Computed values

## Ba₃Ti₂SnO₉ [P4/mmm]
PBEsol results
crystal density: 6.515 g cm⁻³
average nearest-neighbor distance: 2.156 Å
a-axis length: 4.035 Å
cell length c: 12.06 Å
average Ba-site bond length (12 nearest neighbors): 2.850 Å